Within r2SCAN + Boltzmann transport with a constant mean free path, orthorhombic BaNi₂P₄ (r2SCAN structure, axes a < b < c) (remark: this method missed its lab check) is found to have an ordinary weak-field Hall coefficient at 295 K (negative if electron-like) (field along a) of 3.24 ×10⁻¹⁰ m³/C, an ordinary weak-field Hall coefficient at 295 K (negative if electron-like) (field along b) of 7.00 ×10⁻¹⁰ m³/C, an ordinary weak-field Hall coefficient at 295 K (negative if electron-like) (field along c) of 2.84 ×10⁻¹⁰ m³/C and an ordinary weak-field Hall coefficient at 295 K (negative if electron-like) (averaged over directions) of 4.36 ×10⁻¹⁰ m³/C.
Within r2SCAN + Boltzmann transport with a constant mean free path, Hf₂CuGe₄ (space group Cmcm) (r2SCAN structure, axes c < a < b) (remark: this method missed its lab check; a component's sign depends on the scattering that is assumed; so anisotropic that a polycrystal's value can lie far from the mean) is found to have an ordinary weak-field Hall coefficient at 295 K (negative if electron-like) (field along a) of 12.4 ×10⁻¹⁰ m³/C, an ordinary weak-field Hall coefficient at 295 K (negative if electron-like) (field along b) of 2.34 ×10⁻¹⁰ m³/C, an ordinary weak-field Hall coefficient at 295 K (negative if electron-like) (field along c) of 11.3 ×10⁻¹⁰ m³/C and an ordinary weak-field Hall coefficient at 295 K (negative if electron-like) (averaged over directions) of 8.70 ×10⁻¹⁰ m³/C.
L12 NbRu₃ (space group Pm3̄m) (r2SCAN structure) was studied in PBEsol + Boltzmann transport with a constant relaxation time (remark: the same calculation in r2SCAN missed its lab check on Hall coefficients for a constant mean free path), where its ordinary weak-field Hall coefficient at 295 K (negative if electron-like) equals 1.49 ×10⁻¹⁰ m³/C.
Within HSE06 + Boltzmann transport with a constant mean free path, HfPtAl (space group P6̄2c) (r2SCAN structure) (remark: the same calculation in r2SCAN missed its lab check; so anisotropic that a polycrystal's value can lie far from the mean) is found to have an ordinary weak-field Hall coefficient at 295 K (negative if electron-like) (field along a) of 3.47 ×10⁻¹⁰ m³/C, an ordinary weak-field Hall coefficient at 295 K (negative if electron-like) (field along c) of 21.8 ×10⁻¹⁰ m³/C and an ordinary weak-field Hall coefficient at 295 K (negative if electron-like) (averaged over directions) of 9.60 ×10⁻¹⁰ m³/C.
YRh₂Ge₂ (space group I4/mmm) (r2SCAN structure) was studied in r2SCAN + Boltzmann transport with a constant relaxation time (remark: this method missed its lab check on Hall coefficients for a constant mean free path; a component's sign depends on the scattering that is assumed), where its ordinary weak-field Hall coefficient at 295 K (negative if electron-like) (field along a) equals 7.62 ×10⁻¹⁰ m³/C, its ordinary weak-field Hall coefficient at 295 K (negative if electron-like) (field along c) equals 7.67 ×10⁻¹⁰ m³/C and its ordinary weak-field Hall coefficient at 295 K (negative if electron-like) (averaged over directions) equals 7.64 ×10⁻¹⁰ m³/C.
Mg₃In (space group P6₃/mmc) (r2SCAN structure) was studied in HSE06 + Boltzmann transport with a constant mean free path (remark: the same calculation in r2SCAN missed its lab check; the mean Hall coefficient's sign depends on the scattering that is assumed), where its ordinary weak-field Hall coefficient at 295 K (negative if electron-like) (field along a) equals -1.01 ×10⁻¹⁰ m³/C, its ordinary weak-field Hall coefficient at 295 K (negative if electron-like) (field along c) equals -3.27 ×10⁻¹⁰ m³/C and its ordinary weak-field Hall coefficient at 295 K (negative if electron-like) (averaged over directions) equals -1.76 ×10⁻¹⁰ m³/C.
La₂NiGa₁₀ (space group I4/mmm) (r2SCAN structure) was studied in PBEsol + Boltzmann transport with a constant relaxation time (remark: the same calculation in r2SCAN missed its lab check on Hall coefficients for a constant mean free path; a component's sign depends on the scattering that is assumed; so anisotropic that a polycrystal's value can lie far from the mean), where its ordinary weak-field Hall coefficient at 295 K (negative if electron-like) (field along a) equals 8.35 ×10⁻¹⁰ m³/C, its ordinary weak-field Hall coefficient at 295 K (negative if electron-like) (field along c) equals 4.00 ×10⁻¹⁰ m³/C and its ordinary weak-field Hall coefficient at 295 K (negative if electron-like) (averaged over directions) equals 6.90 ×10⁻¹⁰ m³/C.
Within LAK + Boltzmann transport with a constant mean free path, SrNiGe2 (space group Cmcm) (r2SCAN structure, axes c < a < b) (remark: the same calculation in r2SCAN missed its lab check; a component's sign depends on the scattering that is assumed; so anisotropic that a polycrystal's value can lie far from the mean) is found to have an ordinary weak-field Hall coefficient at 295 K (negative if electron-like) (field along a) of 2.33 ×10⁻¹⁰ m³/C, an ordinary weak-field Hall coefficient at 295 K (negative if electron-like) (field along b) of -0.150 ×10⁻¹⁰ m³/C, an ordinary weak-field Hall coefficient at 295 K (negative if electron-like) (field along c) of -0.196 ×10⁻¹⁰ m³/C and an ordinary weak-field Hall coefficient at 295 K (negative if electron-like) (averaged over directions) of 0.661 ×10⁻¹⁰ m³/C.
Within HSE06 + Boltzmann transport with a constant relaxation time, Ti₂Sn₃ (space group Cmce) (r2SCAN structure, axes a < c < b) (remark: the same calculation in r2SCAN missed its lab check on Hall coefficients for a constant mean free path; the mean Hall coefficient's sign depends on the scattering that is assumed; so anisotropic that a polycrystal's value can lie far from the mean) is found to have an ordinary weak-field Hall coefficient at 295 K (negative if electron-like) (field along a) of -2.37 ×10⁻¹⁰ m³/C, an ordinary weak-field Hall coefficient at 295 K (negative if electron-like) (field along b) of -2.79 ×10⁻¹⁰ m³/C, an ordinary weak-field Hall coefficient at 295 K (negative if electron-like) (field along c) of -12.7 ×10⁻¹⁰ m³/C and an ordinary weak-field Hall coefficient at 295 K (negative if electron-like) (averaged over directions) of -5.94 ×10⁻¹⁰ m³/C.
γ-TiAl (space group P4/mmm) was studied in PBEsol + Boltzmann transport with electron-phonon scattering (remark: the same calculation in r2SCAN missed its lab check on Hall coefficients for a constant mean free path), where its ordinary weak-field Hall coefficient at 295 K (negative if electron-like) (field along a) equals -1.23 ×10⁻¹⁰ m³/C, its ordinary weak-field Hall coefficient at 295 K (negative if electron-like) (field along c) equals -0.178 ×10⁻¹⁰ m³/C, its ordinary weak-field Hall coefficient at 295 K (negative if electron-like) (averaged over directions) equals -0.881 ×10⁻¹⁰ m³/C and its phonon-limited Hall mobility at 295 K (from the means over directions) equals 4.7 cm²/(V s).
Within HSE06 + Boltzmann transport with a constant relaxation time, Rh3P2 (space group P-4m2) (r2SCAN structure) (remark: the same calculation in r2SCAN missed its lab check on Hall coefficients for a constant mean free path; the lattice has imaginary phonons at 295 K in one or more functionals) is found to have an ordinary weak-field Hall coefficient at 295 K (negative if electron-like) (field along a) of 1.45 ×10⁻¹⁰ m³/C, an ordinary weak-field Hall coefficient at 295 K (negative if electron-like) (field along c) of -2.05 ×10⁻¹⁰ m³/C and an ordinary weak-field Hall coefficient at 295 K (negative if electron-like) (averaged over directions) of 0.287 ×10⁻¹⁰ m³/C.
Ta₄AlC₃ MAX phase (r2SCAN structure) was studied in PBEsol + Boltzmann transport with a constant relaxation time (remark: the same calculation in r2SCAN missed its lab check on Hall coefficients for a constant mean free path), where its ordinary weak-field Hall coefficient at 295 K (negative if electron-like) (field along a) equals -8.78 ×10⁻¹⁰ m³/C, its ordinary weak-field Hall coefficient at 295 K (negative if electron-like) (field along c) equals -1.70 ×10⁻¹⁰ m³/C and its ordinary weak-field Hall coefficient at 295 K (negative if electron-like) (averaged over directions) equals -6.42 ×10⁻¹⁰ m³/C.
Within r2SCAN+SOC + Boltzmann transport with a constant mean free path, Ti₂Ag (space group I4/mmm) (r2SCAN structure) (remark: the same calculation in r2SCAN missed its lab check) is found to have an ordinary weak-field Hall coefficient at 295 K (negative if electron-like) (field along a) of 0.919 ×10⁻¹⁰ m³/C, an ordinary weak-field Hall coefficient at 295 K (negative if electron-like) (field along c) of 1.96 ×10⁻¹⁰ m³/C and an ordinary weak-field Hall coefficient at 295 K (negative if electron-like) (averaged over directions) of 1.27 ×10⁻¹⁰ m³/C.
Within PBEsol + Boltzmann transport with a constant relaxation time, YIrSi₃ (space group I4mm) (r2SCAN structure) (remark: the same calculation in r2SCAN missed its lab check on Hall coefficients for a constant mean free path) is found to have an ordinary weak-field Hall coefficient at 295 K (negative if electron-like) (field along a) of -0.016 ×10⁻¹⁰ m³/C, an ordinary weak-field Hall coefficient at 295 K (negative if electron-like) (field along c) of 2.36 ×10⁻¹⁰ m³/C and an ordinary weak-field Hall coefficient at 295 K (negative if electron-like) (averaged over directions) of 0.776 ×10⁻¹⁰ m³/C.
alpha-WP₂ (r2SCAN structure, axes b < c < a) was studied in LAK + Boltzmann transport with a constant mean free path (remark: the same calculation in r2SCAN missed its lab check; a component's sign depends on the scattering that is assumed; so anisotropic that a polycrystal's value can lie far from the mean), where its ordinary weak-field Hall coefficient at 295 K (negative if electron-like) (averaged over directions) equals -3.06 ×10⁻¹⁰ m³/C.
MgIr3Si7 (space group R-3c) (r2SCAN structure) was studied in r2SCAN+SOC + Boltzmann transport with a constant mean free path (remark: the same calculation in r2SCAN missed its lab check), where its ordinary weak-field Hall coefficient at 295 K (negative if electron-like) (field along a) equals 6.18 ×10⁻¹⁰ m³/C, its ordinary weak-field Hall coefficient at 295 K (negative if electron-like) (field along c) equals 9.49 ×10⁻¹⁰ m³/C and its ordinary weak-field Hall coefficient at 295 K (negative if electron-like) (averaged over directions) equals 7.28 ×10⁻¹⁰ m³/C.
orthorhombic Cu2GeSe3 (space group Imm2) (r2SCAN structure, axes a < c < b) was studied in r2SCAN + Boltzmann transport with a constant relaxation time (remark: this method missed its lab check on Hall coefficients for a constant mean free path; it has a gap, or nearly one, in some functional, so may be no metal; a component's sign depends on the scattering that is assumed; so anisotropic that a polycrystal's value can lie far from the mean), where its ordinary weak-field Hall coefficient at 295 K (negative if electron-like) (field along a) equals -123 ×10⁻¹⁰ m³/C, its ordinary weak-field Hall coefficient at 295 K (negative if electron-like) (field along b) equals -24.0 ×10⁻¹⁰ m³/C, its ordinary weak-field Hall coefficient at 295 K (negative if electron-like) (field along c) equals -136 ×10⁻¹⁰ m³/C and its ordinary weak-field Hall coefficient at 295 K (negative if electron-like) (averaged over directions) equals -94.4 ×10⁻¹⁰ m³/C.
TiIrGe (space group Pnma) (r2SCAN structure, axes b < a < c) was studied in HSE06 + Boltzmann transport with a constant mean free path (remark: the same calculation in r2SCAN missed its lab check), where its ordinary weak-field Hall coefficient at 295 K (negative if electron-like) (field along a) equals -1.34 ×10⁻¹⁰ m³/C, its ordinary weak-field Hall coefficient at 295 K (negative if electron-like) (field along b) equals 1.06 ×10⁻¹⁰ m³/C, its ordinary weak-field Hall coefficient at 295 K (negative if electron-like) (field along c) equals -0.769 ×10⁻¹⁰ m³/C and its ordinary weak-field Hall coefficient at 295 K (negative if electron-like) (averaged over directions) equals -0.349 ×10⁻¹⁰ m³/C.
Nb₅Si₃ (space group I4/mcm) (r2SCAN structure) was studied in PBEsol + Boltzmann transport with a constant mean free path (remark: the same calculation in r2SCAN missed its lab check), where its ordinary weak-field Hall coefficient at 295 K (negative if electron-like) (field along a) equals -4.37 ×10⁻¹⁰ m³/C, its ordinary weak-field Hall coefficient at 295 K (negative if electron-like) (field along c) equals -5.21 ×10⁻¹⁰ m³/C and its ordinary weak-field Hall coefficient at 295 K (negative if electron-like) (averaged over directions) equals -4.65 ×10⁻¹⁰ m³/C.
Within HSE06 + Boltzmann transport with a constant mean free path, SrAu₂Ga₂ (space group P4/nmm) (r2SCAN structure) (remark: the same calculation in r2SCAN missed its lab check; the mean Hall coefficient's sign depends on the scattering that is assumed; so anisotropic that a polycrystal's value can lie far from the mean) is found to have an ordinary weak-field Hall coefficient at 295 K (negative if electron-like) (field along a) of 0.429 ×10⁻¹⁰ m³/C, an ordinary weak-field Hall coefficient at 295 K (negative if electron-like) (field along c) of 0.197 ×10⁻¹⁰ m³/C and an ordinary weak-field Hall coefficient at 295 K (negative if electron-like) (averaged over directions) of 0.352 ×10⁻¹⁰ m³/C.
Within PBEsol + Boltzmann transport with a constant mean free path, Nb3Sb (space group Pm-3n) (r2SCAN structure) (remark: the same calculation in r2SCAN missed its lab check; the mean Hall coefficient's sign depends on the scattering that is assumed) is found to have an ordinary weak-field Hall coefficient at 295 K (negative if electron-like) of 4.21 ×10⁻¹⁰ m³/C.
BaPdGe3 (space group I4mm) (r2SCAN structure) was studied in r2SCAN + Boltzmann transport with a constant relaxation time (remark: this method missed its lab check on Hall coefficients for a constant mean free path; the mean Hall coefficient's sign depends on the scattering that is assumed), where its ordinary weak-field Hall coefficient at 295 K (negative if electron-like) (field along a) equals 2.09 ×10⁻¹⁰ m³/C, its ordinary weak-field Hall coefficient at 295 K (negative if electron-like) (field along c) equals 2.89 ×10⁻¹⁰ m³/C and its ordinary weak-field Hall coefficient at 295 K (negative if electron-like) (averaged over directions) equals 2.35 ×10⁻¹⁰ m³/C.
YMgAl (space group P-62m) (r2SCAN structure) was studied in HSE06 + Boltzmann transport with a constant mean free path (remark: the same calculation in r2SCAN missed its lab check; the mean Hall coefficient's sign depends on the scattering that is assumed; so anisotropic that a polycrystal's value can lie far from the mean), where its ordinary weak-field Hall coefficient at 295 K (negative if electron-like) (field along a) equals -34.5 ×10⁻¹⁰ m³/C, its ordinary weak-field Hall coefficient at 295 K (negative if electron-like) (field along c) equals 24.0 ×10⁻¹⁰ m³/C and its ordinary weak-field Hall coefficient at 295 K (negative if electron-like) (averaged over directions) equals -15.0 ×10⁻¹⁰ m³/C.
CaIn (space group Pm-3m) (r2SCAN structure) was studied in r2SCAN+SOC + Boltzmann transport with a constant relaxation time (remark: the same calculation in r2SCAN missed its lab check on Hall coefficients for a constant mean free path; the lattice has imaginary phonons at 295 K in one or more functionals; the mean Hall coefficient's sign depends on the scattering that is assumed), where its ordinary weak-field Hall coefficient at 295 K (negative if electron-like) equals -0.173 ×10⁻¹⁰ m³/C.